Computed values

* gas-phase abstraction Pt(CH3)2(cod) + CH3 → Pt(CH2)(CH3)(cod) + CH4, cod: 1,5-cyclooctadiene: ωB97M-V//ωB97X-D3(BJ) κ_Eckart (highest TS, 100 °C) 8.2, κ_Eckart (highest TS, 200 °C) 3.4, κ_Eckart (highest TS, 300 °C) 2.3, κ_Eckart (highest TS, 400 °C) 1.8
* the gas-phase protolysis Ru(EtCp)(dmpd) + HCl → Ru(EtCp)Cl + Hdmpd, Hdmpd: 2,4-dimethyl-1,3-pentadiene, dmpd: 2,4-dimethylpentadienyl: ωB97M-V//ωB97X-D3(BJ) κ_Eckart (highest TS, 100 °C) 1, κ_Eckart (highest TS, 200 °C) 1, κ_Eckart (highest TS, 300 °C) 1, κ_Eckart (highest TS, 400 °C) 1
* insertion reaction ZrF4 + SiH2 → Zr(SiH2F)F3 in the gas phase: ωB97M-V//ωB97X-D3(BJ) κ_Eckart (highest TS, 100 °C) 1, κ_Eckart (highest TS, 200 °C) 1, κ_Eckart (highest TS, 300 °C) 1, κ_Eckart (highest TS, 400 °C) 1
* the gas-phase oxidative addition Ir(CH2CHCH2)(CO)2 + NH3 → IrH(CH2CHCH2)(NH2)(CO)2: ωB97M-V//ωB97X-D3(BJ) κ_Eckart (highest TS, 100 °C) 3, κ_Eckart (highest TS, 200 °C) 1.9, κ_Eckart (highest TS, 300 °C) 1.5, κ_Eckart (highest TS, 400 °C) 1.4
* gas-phase reaction Al(CH3)3 + SiH3NHSiH3 → Al(N(SiH3)2)(CH3)2 + CH4, second reactant: a molecular model of an imide bridge; surface modeled: silicon nitride: ωB97M-V//ωB97X-D3(BJ) κ_Eckart (highest TS, 100 °C) 3.1, κ_Eckart (highest TS, 200 °C) 2, κ_Eckart (highest TS, 300 °C) 1.6, κ_Eckart (highest TS, 400 °C) 1.4
* gas-phase formation of BBr2OCH3 and HBr from BBr3 and CH3OH by protonolysis: ωB97M-V//ωB97X-D3(BJ) κ_Eckart (highest TS, 100 °C) 1.7, κ_Eckart (highest TS, 200 °C) 1.4, κ_Eckart (highest TS, 300 °C) 1.3, κ_Eckart (highest TS, 400 °C) 1.2
* the gas-phase silylation Ru(C2H5)Cp(CO)2 + SiH4 → Ru(C2H5)(SiH3)(CO)2 + CpH: ωB97M-V//ωB97X-D3(BJ) κ_Eckart (highest TS, 100 °C) 1.9, κ_Eckart (highest TS, 200 °C) 1.5, κ_Eckart (highest TS, 300 °C) 1.3, κ_Eckart (highest TS, 400 °C) 1.2
* gas-phase reaction Ru(cymene) + Si(OH)(NH2)3 → RuH(OSi(NH2)3)(cymene), second reactant: a molecular model of a silanol on nitride; surface modeled: silicon nitride; cymene: p-cymene: ωB97M-V//ωB97X-D3(BJ) (ωB97X-V for some structures) (remark: another of the model's groups binds in the highest saddle, which may lie too low) Eckart transmission coefficient at 100 °C for the highest-energy transition state of the singlet path 1, Eckart transmission coefficient at 200 °C for the highest-energy transition state of the singlet path 1, Eckart transmission coefficient at 300 °C for the highest-energy transition state of the singlet path 1, Eckart transmission coefficient at 400 °C for the highest-energy transition state of the singlet path 1
* gas-phase protolytic ligand exchange between MoCl5 and (CH3)2NNH2 forming Mo(CH3N(CH3)NH)Cl4 and HCl: ωB97M-V//ωB97X-D3(BJ) κ_Eckart (highest TS, 100 °C) 1, κ_Eckart (highest TS, 200 °C) 1, κ_Eckart (highest TS, 300 °C) 1, κ_Eckart (highest TS, 400 °C) 1
* gas-phase reaction MoOCl4 + cyclo[OSiH2OSiH2OSiH2OSiH2] → MoO(OSiH2OSiH2OSiH2OSiH2Cl)Cl3, second reactant: a molecular model of a siloxane ring of four Si; surface modeled: silica: ωB97M-V//ωB97X-D3(BJ) κ_Eckart (highest TS, 100 °C) 1, κ_Eckart (highest TS, 200 °C) 1, κ_Eckart (highest TS, 300 °C) 1, κ_Eckart (highest TS, 400 °C) 1
* the gas-phase oxidative addition Rh(hfac)(CO)2 + H2 → RhH2(hfac)(CO)2, hfac: hexafluoroacetylacetonate: ωB97M-V//ωB97X-D3(BJ) κ_Eckart (highest TS, 100 °C) 1, κ_Eckart (highest TS, 200 °C) 1, κ_Eckart (highest TS, 300 °C) 1, κ_Eckart (highest TS, 400 °C) 1
* the gas-phase oxidative addition Pt(acac)2 + H2O → PtH(acac)2(OH), acac: acetylacetonate: ωB97M-V//ωB97X-D3(BJ) κ_Eckart (highest TS, 100 °C) 3.3, κ_Eckart (highest TS, 200 °C) 2, κ_Eckart (highest TS, 300 °C) 1.6, κ_Eckart (highest TS, 400 °C) 1.4
* vapor-phase oxidative addition (OA) step Co(CH2CHCH2)(CO)2 + Si2H6 → Co(CH2CHCH2)(SiH3)2(CO)2: ωB97M-V//ωB97X-D3(BJ) κ_Eckart (highest TS, 100 °C) 1, κ_Eckart (highest TS, 200 °C) 1, κ_Eckart (highest TS, 300 °C) 1, κ_Eckart (highest TS, 400 °C) 1
* gas-phase reaction HfI4 + Si(NH2)4 → Hf(NH2)I3 + SiI(NH2)3, second reactant: a molecular model of an amino group; surface modeled: silicon nitride: ωB97M-V//ωB97X-D3(BJ) (remark: another of the model's groups binds in the highest saddle, which may lie too low) κ_Eckart (highest TS, 100 °C) 1, κ_Eckart (highest TS, 200 °C) 1, κ_Eckart (highest TS, 300 °C) 1, κ_Eckart (highest TS, 400 °C) 1
* the gas-phase reaction Si(CH3)3(OCH3) + B(OH)(OSiH3)2 → Si(CH3)3(OB(OSiH3)2) + CH3OH, second reactant: a molecular model of boron's hydroxyl; surface modeled: silica: ωB97M-V//ωB97X-D3(BJ) κ_Eckart (highest TS, 100 °C) 1, κ_Eckart (highest TS, 200 °C) 1, κ_Eckart (highest TS, 300 °C) 1, κ_Eckart (highest TS, 400 °C) 1
* the gas-phase reaction Hf(CH3O)(MeCp)2(CH3) + C6H5OH → Hf(OC6H5)(CH3O)(MeCp)2 + CH4, second reactant: a molecular model of a phenolic hydroxyl; surface modeled: an oxidised carbon mask, or a resist: ωB97M-V//ωB97X-D3(BJ) κ_Eckart (highest TS, 100 °C) 1.8, κ_Eckart (highest TS, 200 °C) 1.5, κ_Eckart (highest TS, 300 °C) 1.3, κ_Eckart (highest TS, 400 °C) 1.2
* vapor-phase ligand metathesis of NbCl5 with Al(CH3)3 giving Nb(CH3)Cl4 and Al(CH3)2Cl: ωB97M-V//ωB97X-D3(BJ) κ_Eckart (highest TS, 100 °C) 1, κ_Eckart (highest TS, 200 °C) 1, κ_Eckart (highest TS, 300 °C) 1, κ_Eckart (highest TS, 400 °C) 1
* vapor-phase ligand metathesis of NbF5 with BCl3 giving NbClF4 and BCl2F: ωB97M-V//ωB97X-D3(BJ) κ_Eckart (highest TS, 100 °C) 1, κ_Eckart (highest TS, 200 °C) 1, κ_Eckart (highest TS, 300 °C) 1, κ_Eckart (highest TS, 400 °C) 1
* gas-phase formation of CH3B(CH3)SiH3 and SiH3CH3 from B(CH3)3 and Si2H6 by silylation: ωB97M-V//ωB97X-D3(BJ) κ_Eckart (highest TS, 100 °C) 1.1, κ_Eckart (highest TS, 200 °C) 1, κ_Eckart (highest TS, 300 °C) 1, κ_Eckart (highest TS, 400 °C) 1
* gas-phase reaction Si(CH3)3(NHSi(CH3)3) + Si(NH2)4 → Si(CH3)3(NH2) + Si(CH3)3(NHSi(NH2)3), second reactant: a molecular model of an amino group; surface modeled: silicon nitride: ωB97M-V//ωB97X-D3(BJ) κ_Eckart (highest TS, 100 °C) 1, κ_Eckart (highest TS, 200 °C) 1, κ_Eckart (highest TS, 300 °C) 1, κ_Eckart (highest TS, 400 °C) 1
* gas-phase reaction HfCp2Cl2 + cyclo[NHSiH2NHSiH2] → Hf(NHSiH2NHSiH2(cyclo[CHCHCHCHCH]))CpCl2, second reactant: a molecular model of a silazane ring of two Si; surface modeled: silicon nitride: ωB97M-V//ωB97X-D3(BJ) κ_Eckart (highest TS, 100 °C) 1, κ_Eckart (highest TS, 200 °C) 1, κ_Eckart (highest TS, 300 °C) 1, κ_Eckart (highest TS, 400 °C) 1
* gas-phase reaction MoCl5 + B(OH)(OSiH3)2 → Mo(OB(OSiH3)2)Cl4 + HCl, second reactant: a molecular model of boron's hydroxyl; surface modeled: silica: ωB97M-V//ωB97X-D3(BJ) κ_Eckart (highest TS, 100 °C) 1.6, κ_Eckart (highest TS, 200 °C) 1.3, κ_Eckart (highest TS, 300 °C) 1.2, κ_Eckart (highest TS, 400 °C) 1.2
* gas-phase ligand exchange Pt(MeCp)(CH3)3 + SiH3N(CH3)2 → Pt(N(CH3)2)(MeCp)(CH3)2 + SiH3CH3: ωB97M-V//ωB97X-D3(BJ) κ_Eckart (highest TS, 100 °C) 1, κ_Eckart (highest TS, 200 °C) 1, κ_Eckart (highest TS, 300 °C) 1, κ_Eckart (highest TS, 400 °C) 1
* gas-phase protolytic ligand exchange between TaCl5 and HN(CH3)2 forming Ta(N(CH3)2)Cl4 and HCl: ωB97M-V//ωB97X-D3(BJ) κ_Eckart (highest TS, 100 °C) 1.1, κ_Eckart (highest TS, 200 °C) 1.1, κ_Eckart (highest TS, 300 °C) 1.1, κ_Eckart (highest TS, 400 °C) 1
* the gas-phase abstraction Ni(dmap)2 + H → Ni(CH3N(CH3)CH2CH(CH2)O)(dmap) + H2, dmap: 1-dimethylamino-2-propoxide: ωB97M-V//ωB97X-D3(BJ) (remark: spin-contaminated) κ_Eckart (highest TS, 100 °C) 3.2, κ_Eckart (highest TS, 200 °C) 2, κ_Eckart (highest TS, 300 °C) 1.6, κ_Eckart (highest TS, 400 °C) 1.4
* gas-phase formation of W(NH2NH)F5 and HF from WF6 and N2H4 by protonolysis: ωB97M-V//ωB97X-D3(BJ) κ_Eckart (highest TS, 100 °C) 1, κ_Eckart (highest TS, 200 °C) 1, κ_Eckart (highest TS, 300 °C) 1, κ_Eckart (highest TS, 400 °C) 1
* gas-phase formation of WO(SiH3)F3 and HF from WOF4 and SiH4 by silylation: ωB97M-V//ωB97X-D3(BJ) (ωB97X-V for some structures) κ_Eckart (highest TS, 100 °C) 2.6, κ_Eckart (highest TS, 200 °C) 1.8, κ_Eckart (highest TS, 300 °C) 1.5, κ_Eckart (highest TS, 400 °C) 1.3
* gas-phase oxidative addition RhCp(CO) + CH3CH2I → Rh(C2H5)CpI(CO): ωB97M-V//ωB97X-D3(BJ) κ_Eckart (highest TS, 100 °C) 1, κ_Eckart (highest TS, 200 °C) 1, κ_Eckart (highest TS, 300 °C) 1, κ_Eckart (highest TS, 400 °C) 1
* the gas-phase reaction Hf(N(CH3)2)3Cp + HOSiH2OSiH2OH → Hf(OSiH2OSiH2OH)(N(CH3)2)2Cp + HN(CH3)2, second reactant: a molecular model of a pair of neighbouring silanols; surface modeled: silica: ωB97M-V//ωB97X-D3(BJ) κ_Eckart (highest TS, 100 °C) 1, κ_Eckart (highest TS, 200 °C) 1, κ_Eckart (highest TS, 300 °C) 1, κ_Eckart (highest TS, 400 °C) 1
* homogeneous gas-phase ligand metathesis HfCl4 + SiH3N(CH3)2 → Hf(N(CH3)2)Cl3 + SiH3Cl: ωB97M-V//ωB97X-D3(BJ) κ_Eckart (highest TS, 100 °C) 1, κ_Eckart (highest TS, 200 °C) 1, κ_Eckart (highest TS, 300 °C) 1, κ_Eckart (highest TS, 400 °C) 1
* gas-phase reaction Hf(CH3O)(MeCp)2(CH3) + HOSiH2OSiH2OH → Hf(OSiH2OSiH2OH)(CH3O)(MeCp)(CH3) + MeCpH, second reactant: a molecular model of a pair of neighbouring silanols; surface modeled: silica; MeCpH: 1-methylcyclopentadiene: ωB97M-V//ωB97X-D3(BJ) κ_Eckart (highest TS, 100 °C) 2.7, κ_Eckart (highest TS, 200 °C) 1.8, κ_Eckart (highest TS, 300 °C) 1.5, κ_Eckart (highest TS, 400 °C) 1.4
* the gas-phase reaction HfI4 + SiF(OH)(OSiH3)2 → Hf(OSiF(OSiH3)2)I3 + HI, second reactant: a molecular model of a silanol beside a fluoride; surface modeled: silica: ωB97M-V//ωB97X-D3(BJ) (remark: another of the model's groups binds in the highest saddle, which may lie too low) κ_Eckart (highest TS, 100 °C) 1, κ_Eckart (highest TS, 200 °C) 1, κ_Eckart (highest TS, 300 °C) 1, κ_Eckart (highest TS, 400 °C) 1